Computed values

Task: estimate the MS1 result for Fe3PtNi2 (space group Cmmm).
Answer: average DOS within approximately ±0.2 eV of the Fermi level 0.545 states/eV per atom, DOS spin polarization near EF -39.64 % and largest single-site spin moment (m_max) 2.916 μ_B

Task: estimate the LDA result for ordered Ta1.5Nb2.5Pt (space group No. 38).
Answer: average DOS within approximately ±0.2 eV of the Fermi level 1.089 states/eV per atom

Task: estimate the PBEsol result for B27 TiSi (sheared by +1.12% between the [100] and [010] axes).
Answer: average DOS within approximately ±0.2 eV of the Fermi level 0.298 states/eV per atom, strain energy 0.911 meV atom⁻¹ and shear stress τ 1.791 GPa

Task: estimate the HISS result for CaCo2SiP (space group No. 107).
Answer: average DOS within approximately ±0.2 eV of the Fermi level 0.190 states/eV per atom